r²SCAN predicts that tetragonal La2O4Pd (P4/ncc) has a highest phonon frequency ω_max of 566 cm-1, a highest LO phonon frequency at Γ of 562 cm-1, a phonon band centre of 278 cm-1, a ΘD from the first moment of the phonon DOS of 533 K, a largest phonon DOS gap of 19 cm-1 and a zero-point energy (ZPE) of 51.7 meV atom⁻¹.
r²SCAN predicts that triclinic O4Rb4Sn (P-1) has a highest phonon frequency ω_max of 646 cm-1, a highest LO phonon frequency at Γ of 646 cm-1, a phonon band centre of 204 cm-1, a ΘD from the first moment of the phonon DOS of 392 K, a largest phonon DOS gap of 242 cm-1 and a zero-point energy (ZPE) of 38.0 meV atom⁻¹.
r²SCAN gives monoclinic Mg4O5Zn (C2/m) a highest phonon frequency ω_max of 693 cm-1, a highest LO phonon frequency at Γ of 693 cm-1, a phonon band centre of 375 cm-1, a ΘD from the first moment of the phonon DOS of 719 K, a largest phonon DOS gap of 0 cm-1 and a zero-point energy (ZPE) of 69.7 meV atom⁻¹.
r²SCAN+rVV10 gives tetragonal GeHg2Se4 (I-4) a highest phonon frequency ω_max of 291 cm-1, a highest LO phonon frequency at Γ of 290 cm-1, a phonon band centre of 128 cm-1, a ΘD from the first moment of the phonon DOS of 246 K, a largest phonon DOS gap of 49 cm-1 and a zero-point energy (ZPE) of 23.9 meV atom⁻¹.
r²SCAN+rVV10 gives Sr2GaSiP (P21/m) (remark: may be too low, without LO-TO splitting) a highest phonon frequency ω_max of 388 cm-1.
r²SCAN gives tetragonal BiGaPd2Zr2 (I-42d) a highest phonon frequency ω_max of 225 cm-1, a highest LO phonon frequency at Γ of 225 cm-1, a phonon band centre of 147 cm-1, a ΘD from the first moment of the phonon DOS of 282 K, a largest phonon DOS gap of 0 cm-1 and a zero-point energy (ZPE) of 27.3 meV atom⁻¹.
r²SCAN+U gives triclinic O6Sr3V2 (P-1) a highest phonon frequency ω_max of 633 cm-1, a phonon band centre of 300 cm-1, a ΘD from the first moment of the phonon DOS of 576 K, a largest phonon DOS gap of 7 cm-1, a zero-point energy (ZPE) of 55.9 meV atom⁻¹ and a specific heat at constant volume at 298 K of 0.489 J g⁻¹ K⁻¹.
r²SCAN predicts that cubic NiPS (P213) has a highest phonon frequency ω_max of 444 cm-1, a phonon band centre of 263 cm-1, a ΘD from the first moment of the phonon DOS of 505 K, a largest phonon DOS gap of 61 cm-1, a zero-point energy (ZPE) of 49.0 meV atom⁻¹ and a specific heat at constant volume at 298 K of 0.533 J g⁻¹ K⁻¹.
r²SCAN predicts that cubic CoFe7 (Im-3m) has a highest phonon frequency ω_max of 315 cm-1, a phonon band centre of 225 cm-1, a ΘD from the first moment of the phonon DOS of 431 K, a largest phonon DOS gap of 0 cm-1, a zero-point energy (ZPE) of 41.8 meV atom⁻¹ and a specific heat at constant volume at 298 K of 0.400 J g⁻¹ K⁻¹.
r²SCAN gives low-temperature La2O6W a highest phonon frequency ω_max of 884 cm-1, a highest LO phonon frequency at Γ of 884 cm-1, a phonon band centre of 327 cm-1, a ΘD from the first moment of the phonon DOS of 628 K, a largest phonon DOS gap of 62 cm-1 and a zero-point energy (ZPE) of 60.9 meV atom⁻¹.
r²SCAN+U predicts that triclinic B6MnO18Sr6Y (P-1) has a highest phonon frequency ω_max of 1359 cm-1, a highest LO phonon frequency at Γ of 1355 cm-1, a phonon band centre of 470 cm-1, a ΘD from the first moment of the phonon DOS of 902 K, a largest phonon DOS gap of 215 cm-1 and a zero-point energy (ZPE) of 87.4 meV atom⁻¹.
r²SCAN predicts that rhombohedral AuF6Rb (R-3) has a highest phonon frequency ω_max of 658 cm-1, a highest LO phonon frequency at Γ of 658 cm-1, a phonon band centre of 269 cm-1, a ΘD from the first moment of the phonon DOS of 517 K, a largest phonon DOS gap of 298 cm-1 and a zero-point energy (ZPE) of 50.1 meV atom⁻¹.
r²SCAN gives orthorhombic B2O4Yb (Pbcn) (remark: may be too low, without LO-TO splitting) a highest phonon frequency ω_max of 1503 cm-1.
r²SCAN predicts that monoclinic Ag2Ca2IrO6 (C2/m) (remark: may be too low, without LO-TO splitting) has a highest phonon frequency ω_max of 690 cm-1.
r²SCAN+U predicts that rhombohedral B6Ba2CoO12 (R-3) has a highest phonon frequency ω_max of 1542 cm-1, a phonon band centre of 576 cm-1, a ΘD from the first moment of the phonon DOS of 1105 K, a largest phonon DOS gap of 177 cm-1, a zero-point energy (ZPE) of 107.2 meV atom⁻¹ and a specific heat at constant volume at 298 K of 0.531 J g⁻¹ K⁻¹.
r²SCAN predicts that rhombohedral O12RuY6 (R-3) (remark: may be too low, without LO-TO splitting) has a highest phonon frequency ω_max of 677 cm-1.
r²SCAN+U gives rhombohedral Ca3MnO8Sr4 (R-3m) a highest phonon frequency ω_max of 508 cm-1, a highest LO phonon frequency at Γ of 506 cm-1, a phonon band centre of 249 cm-1, a ΘD from the first moment of the phonon DOS of 477 K, a largest phonon DOS gap of 0 cm-1 and a zero-point energy (ZPE) of 46.2 meV atom⁻¹.
r²SCAN predicts that SrPdPt2O6 (Cmmm) has a highest phonon frequency ω_max of 679 cm-1, a phonon band centre of 371 cm-1, a ΘD from the first moment of the phonon DOS of 712 K, a largest phonon DOS gap of 26 cm-1, a zero-point energy (ZPE) of 69.0 meV atom⁻¹ and a specific heat at constant volume at 298 K of 0.274 J g⁻¹ K⁻¹.
r²SCAN predicts that orthorhombic B4BaSe7 (Pmn21) has a highest phonon frequency ω_max of 686 cm-1, a phonon band centre of 288 cm-1, a ΘD from the first moment of the phonon DOS of 552 K, a largest phonon DOS gap of 188 cm-1, a zero-point energy (ZPE) of 53.5 meV atom⁻¹ and a specific heat at constant volume at 298 K of 0.335 J g⁻¹ K⁻¹.
r²SCAN predicts that tetragonal Mn4Si7 (P-4c2) (remark: may be too low, without LO-TO splitting) has a highest phonon frequency ω_max of 545 cm-1.
r²SCAN+rVV10 gives monoclinic AsS6Sb3 (P21/m) a highest phonon frequency ω_max of 364 cm-1, a phonon band centre of 169 cm-1, a ΘD from the first moment of the phonon DOS of 323 K, a largest phonon DOS gap of 9 cm-1, a zero-point energy (ZPE) of 31.4 meV atom⁻¹ and a specific heat at constant volume at 298 K of 0.368 J g⁻¹ K⁻¹.
r²SCAN predicts that orthorhombic Ba2O5Sc2 (Ima2) has a highest phonon frequency ω_max of 735 cm-1, a highest LO phonon frequency at Γ of 734 cm-1, a phonon band centre of 285 cm-1, a ΘD from the first moment of the phonon DOS of 547 K, a largest phonon DOS gap of 11 cm-1 and a zero-point energy (ZPE) of 53.0 meV atom⁻¹.
r²SCAN gives monoclinic I2O6Zn (P21) a highest phonon frequency ω_max of 824 cm-1, a highest LO phonon frequency at Γ of 824 cm-1, a phonon band centre of 334 cm-1, a ΘD from the first moment of the phonon DOS of 640 K, a largest phonon DOS gap of 224 cm-1 and a zero-point energy (ZPE) of 62.0 meV atom⁻¹.
r²SCAN predicts that orthorhombic CdLiO4P (Pna21) has a highest phonon frequency ω_max of 1156 cm-1, a highest LO phonon frequency at Γ of 1156 cm-1, a phonon band centre of 436 cm-1, a ΘD from the first moment of the phonon DOS of 837 K, a largest phonon DOS gap of 295 cm-1 and a zero-point energy (ZPE) of 81.1 meV atom⁻¹.